Computed values

crystal & space group & case & functional & result \\
\hline
ordered AlP$_{0.75}$As$_{0.25}$ & R3m & +1% uniaxial strain along [11-20] & GFN1-xTB (tight binding) & V/N 22 Å^3/atom \\
YMg$_{3}$Si$_{2}$ & P6/mmm & - & PBEsol & enthalpy of formation -0.2 eV/atom \\